Within r²SCAN+rVV10, CsAuAsS3 [C2/m] is found to have a formation energy of -0.6 eV atom⁻¹.
CeGdO2Te [I4mm] was studied in r²SCAN, where its principal component of the electric field gradient at the gadolinium site equals 16.1 ×10²¹ V/m², its (Vxx − Vyy)/Vzz at the Gd site equals 0.04, its magnitude of e²qQ/h at the Gd site equals 493 MHz, its highest zero-field quadrupole resonance frequency of the Gd nuclei equals 247 MHz, its principal component of the electric field gradient at the oxygen site equals -0.94 ×10²¹ V/m² and its (Vxx − Vyy)/Vzz at the O site equals 0.16.